## gaseous Cu(NMe2)2, name: bis(dimethylamido)copper
ωB97X-D3(BJ) results
E_ZPE: 4.451 eV

## gaseous SnH3(NMe2), name: (dimethylamido)trihydridotin
ωB97X-D3(BJ) results
max. bond angle H-Sn-N: 111 °

## reaction MoOCl3(g) + NH3(g) → Mo(s) + 1/2 N2(g) + 1/2 O2(g) + 3 HCl(g)
rev-vdW-DF2 results
remark: this method missed its lab check, putting depositions too far uphill
reaction energy (electronic): 3.69 eV
ΔrG at 200 °C, pi = 1 bar for every gas: 2.33 eV
ΔrG at 300 °C, pi = 1 bar for every gas: 2.11 eV
ΔrG at 400 °C, pi = 1 bar for every gas: 1.89 eV

## V_O near the SiO2/4H-SiC interface, polar (0001) and (000-1) faces, 3.1 Å into the amorphous SiO2 from interface 1, the Si face (0001) of 4H-SiC against SiO2, site bonded to 2 Si
r2SCAN results
remark: one site in one model; the same calculation in HSE06 missed its lab check
effective correlation energy U_eff at charge state +1: -0.94 eV

## (0001) surface of β-Si3N4 terminated by OH (6.0 nm⁻²) and NH (6.0 nm⁻²), etch step (*N)2(*NH)Si(OH) + HCl(g) → (*N)2(*NH)SiCl + H2O(g) (HCl replacing OH), A_cell = 1.50 nm²
r2SCAN+rVV10 results
remark: the surface is metastable, as it has a lower form
Si–Cl distance of the newly created bond at the product geometry: 2.07 Å

## Ta(O)H + O⁺ + 2e⁻ channel in the electron ionization of gas-phase TaO2H
B2GP-PLYP-D3(BJ)//ωB97X-D3(BJ) results
remark: not checked against measurements; a ground state's spin is unsure
thermochemical onset at 0 K: 21.04 eV

## gaseous IrCp(C2Me2)(CO), name: (2-butyne)(carbonyl)(cyclopentadienyl)iridium
B2GP-PLYP-D3(BJ)//ωB97X-D3(BJ) results
remark: not checked against measurements
vertical ionization energy: 7.36 eV
adiabatic ionization energy: 6.93 eV
adiabatic electron affinity (rearranged anion): 0.14 eV
E(neutral) − E(anion) at the rearranged anion geometry: 1.95 eV

## gaseous GaCl2Br⁻, doublet, anion of: bromodichlorogallium
ωB97X-D3(BJ) results
E_ZPE: 0.076 eV